Within LDA, the (110) surface of zinc-blende BP (F-43m) (9.6 Å film) is found to have an E_vac − E_CBM of 5.4 eV.
Within LDA, the (110) surface plane of Pb2SnS3 (Pmmn, #59) (film thickness 11.7 Å) is found to have an E_vac − E_CBM of 3.9 eV.
Within HLE17, the (11-20) surface plane of KNCO (R3m, #160) (film thickness 6.2 Å) is found to have an E_vac − E_CBM of 1.5 eV.
A 2D sheet of RaGa2Br6 was studied in HSE06, where its E_vac − E_CBM equals 3.0 eV.
Within HSE06, the (010) surface plane of ordered Cs0.5K0.5C (Pnma, #62) (film thickness 5.9 Å) is found to have an E_vac − E_CBM of 0.6 eV.
Within r²SCAN+SOC, the (010) surface plane of YWN3 (C2/m, #12) (film thickness 7.1 Å) is found to have an E_vac − E_CBM of 3.6 eV.
Within r2SCAN, the (11-20) surface of Pb3SnO6 (R-3) (8.9 Å film) (remark: doubtful: the cells may differ in a second way, such as a distortion that only some of them made, so their differences needn't come from the stated change) is found to have an E_vac − E_CBM of 4.4 eV.
The (100) surface plane of LaAgO (P4/nmm, #129) (film thickness 10.0 Å) was studied in r2SCAN, where its E_vac − E_CBM equals 2.3 eV.